Relaxed structures from a DFT study of Si on As's site next to Zn on Ga's site in GaAs (F-43m)

They can include metastable forms, forms that only their symmetry keeps from distorting, and reference structures, such as a clean host or a free molecule. Many lattices were held, and may come from another functional. Learned potentials proposed many of the starting structures, and made any amorphous part.

A supercell with the defect (107 As, 107 Ga, 1 Si and 1 Zn atoms, charge -1, net moment 1 μB), relaxed in HSE06:
216
Lattice="0 0 -17.0037 17.0042 0 0 0 -17.0043 0" pbc="T T T"
Ga 14.17 -8.502 -17
Ga 11.334 -5.669 -16.999
Ga 16.99 -5.663 -16.993
Ga 14.171 -2.85 -16.992
As 1.395 -15.605 -15.605
As 7.076 -15.593 -15.593
As 12.752 -15.586 -15.586
As 4.243 -12.764 -15.595
As 9.915 -12.755 -15.588
As 15.585 -12.752 -15.586
As 1.417 -9.919 -15.588
As 7.081 -9.924 -15.588
As 12.751 -9.921 -15.585
As 4.252 -7.085 -15.586
As 9.916 -7.089 -15.585
As 15.586 -7.095 -15.576
As 1.425 -4.262 -15.581
As 7.086 -4.253 -15.586
As 12.741 -4.253 -15.575
As 4.24 -1.437 -15.598
As 9.918 -1.416 -15.587
As 15.57 -1.412 -15.578
Ga 0.001 -14.18 -14.178
Ga 5.663 -14.175 -14.175
Ga 11.334 -14.172 -14.171
Ga 2.832 -11.342 -14.176
Ga 8.5 -11.338 -14.171
Ga 14.171 -11.336 -14.169
Ga -0.001 -8.507 -14.164
Ga 5.665 -8.504 -14.173
Ga 11.336 -8.502 -14.168
Ga 2.83 -5.67 -14.167
Ga 8.502 -5.668 -14.169
Ga 14.169 -5.669 -14.168
Ga -0.001 -2.837 -14.184
Ga 5.663 -2.831 -14.175
Ga 11.331 -2.835 -14.164
Ga 2.828 -0.007 -14.191
Ga 8.497 -0.001 -14.174
Ga 14.165 -0.003 -14.164
As 4.245 -15.593 -12.762
As 9.915 -15.588 -12.755
As 15.585 -15.586 -12.751
As 1.415 -12.756 -12.756
As 7.082 -12.756 -12.756
As 12.751 -12.753 -12.753
As 4.25 -9.924 -12.757
As 9.918 -9.92 -12.753
As 7.084 -7.088 -12.754
As 4.252 -4.253 -12.752
As 15.588 -4.25 -12.753
As 1.415 -1.419 -12.758
As 7.084 -1.419 -12.754
As 15.585 -9.92 -12.748
As 1.417 -7.09 -12.748
As 12.752 -7.085 -12.748
As 9.917 -4.253 -12.747
As 12.747 -1.417 -12.746
Ga 2.833 -14.175 -11.341
Ga 8.5 -14.171 -11.337
Ga 14.17 -14.169 -11.335
Ga -0.001 -11.337 -11.336
Ga 5.667 -11.338 -11.338
Ga 11.337 -11.335 -11.335
Ga 2.834 -8.506 -11.337
Ga 8.503 -8.501 -11.335
Ga 14.172 -8.498 -11.33
Ga 0.001 -5.666 -11.335
Ga 5.669 -5.668 -11.336
Ga 11.34 -5.666 -11.331
Ga 2.832 -2.833 -11.339
Ga 8.502 -2.833 -11.336
Ga 14.172 -2.833 -11.334
Ga 0.001 -0.002 -11.338
Ga 5.664 -0.001 -11.341
Ga 11.333 0.001 -11.335
As 1.417 -15.588 -9.919
As 7.083 -15.588 -9.923
As 12.751 -15.585 -9.921
As 4.25 -12.755 -9.923
As 9.918 -12.753 -9.92
As 15.586 -12.748 -9.919
As 1.417 -9.919 -9.919
As 7.085 -9.92 -9.92
As 12.753 -9.916 -9.916
As 4.253 -7.088 -9.922
As 9.922 -7.085 -9.916
As 15.588 -7.08 -9.912
As 7.091 -4.253 -9.921
As 1.417 -4.249 -9.917
As 12.758 -4.25 -9.912
As 4.25 -1.416 -9.919
As 9.919 -1.417 -9.919
As 15.589 -1.416 -9.916
Ga 14.17 -17.001 -8.502
Ga -0.001 -14.165 -8.506
Ga 5.666 -14.172 -8.504
Ga 11.337 -14.168 -8.501
Ga 2.834 -11.336 -8.505
Ga 8.503 -11.335 -8.501
Ga 14.172 -11.331 -8.497
Ga 0.003 -8.498 -8.498
Ga 5.67 -8.502 -8.502
Ga 11.341 -8.497 -8.496
Ga 2.838 -5.669 -8.503
Ga 8.507 -5.666 -8.498
Ga 14.181 -5.657 -8.487
Ga 0.005 -2.829 -8.492
Ga 5.674 -2.835 -8.508
Ga 11.339 -2.83 -8.499
Ga 2.83 -0.004 -8.496
Ga 8.503 0.001 -8.505
As 4.252 -15.586 -7.086
As 9.918 -15.585 -7.087
As 15.587 -15.577 -7.095
As 7.085 -12.753 -7.087
As 1.417 -12.747 -7.09
As 12.753 -12.749 -7.085
As 4.253 -9.921 -7.088
As 9.922 -9.916 -7.085
As 15.589 -9.912 -7.079
As 1.421 -7.082 -7.083
As 7.089 -7.085 -7.085
As 12.759 -7.079 -7.079
As 4.263 -4.253 -7.097
As 9.926 -4.25 -7.08
As 15.597 -4.24 -7.065
As 1.419 -1.415 -7.074
As 7.092 -1.417 -7.091
As 12.753 -1.414 -7.085
Ga 11.336 -17.001 -5.668
Ga 16.988 -16.996 -5.664
Ga 2.83 -14.168 -5.671
Ga 8.503 -14.169 -5.668
Ga 14.17 -14.17 -5.668
Ga 0.001 -11.335 -5.665
Ga 5.669 -11.336 -5.667
Ga 11.341 -11.331 -5.666
Ga 2.838 -8.502 -5.667
Ga 8.508 -8.498 -5.666
Ga 14.183 -8.486 -5.656
Ga 5.67 -5.669 -5.669
Ga 11.351 -5.657 -5.657
Ga 2.845 -2.85 -5.667
Ga 8.504 -2.833 -5.666
Ga 5.673 -0.004 -5.673
Ga 0.035 -5.643 -5.644
Ga 14.19 -2.798 -5.648
As 1.423 -15.582 -4.265
As 7.087 -15.586 -4.253
As 12.743 -15.577 -4.252
As 4.251 -12.752 -4.253
As 9.918 -12.748 -4.253
As 7.09 -9.92 -4.253
As 4.261 -7.094 -4.252
As 7.085 -4.25 -4.25
As 4.26 -1.412 -4.268
As 15.589 -12.755 -4.25
As 1.417 -9.916 -4.249
As 12.759 -9.912 -4.249
As 9.925 -7.08 -4.25
As 15.598 -7.063 -4.24
As 1.446 -4.228 -4.23
As 12.773 -4.24 -4.242
As 9.922 -1.416 -4.249
As 15.603 -1.392 -4.235
Ga 14.174 -16.996 -2.85
Zn 16.973 -2.859 -2.864
Ga -0.001 -14.186 -2.835
Ga 5.66 -14.18 -2.833
Ga 11.332 -14.165 -2.835
Ga 2.832 -11.339 -2.833
Ga 8.502 -11.337 -2.835
Ga 14.174 -11.335 -2.833
Ga 0.005 -8.492 -2.828
Ga 5.673 -8.506 -2.835
Ga 11.34 -8.498 -2.831
Ga 2.845 -5.663 -2.847
Ga 8.503 -5.666 -2.833
Ga 14.194 -5.643 -2.8
Ga 5.654 -2.837 -2.835
Ga 11.346 -2.829 -2.829
Ga 2.781 -0.058 -2.843
Ga 8.5 -0.002 -2.833
As 4.233 -15.606 -1.44
As 9.919 -15.588 -1.417
As 15.573 -15.582 -1.411
As 1.414 -12.758 -1.419
As 7.082 -12.756 -1.419
As 12.748 -12.748 -1.417
As 4.25 -9.919 -1.417
As 9.919 -9.919 -1.417
As 15.589 -9.916 -1.417
As 1.419 -7.072 -1.415
As 7.09 -7.09 -1.417
As 12.755 -7.082 -1.413
As 4.257 -4.262 -1.409
As 9.921 -4.249 -1.417
As 15.607 -4.228 -1.387
Si 1.444 -1.393 -1.389
As 7.08 -1.419 -1.419
As 12.764 -1.415 -1.415
Ga 16.996 -0.058 -0.052
Ga 2.826 -14.194 -0.008
Ga 8.497 -14.175 -0.002
Ga 14.167 -14.168 -0.004
Ga 0.001 -11.339 -0.002
Ga 5.662 -11.342 -0.002
Ga 11.333 -11.336 0
Ga 2.83 -8.495 -0.004
Ga 8.501 -8.506 0
Ga 5.672 -5.671 -0.004
Ga 2.786 -2.83 -0.048
Ga 8.499 -2.833 -0.001
Ga 5.647 -0.007 -0.006
Ga 11.342 -0.004 -0.004
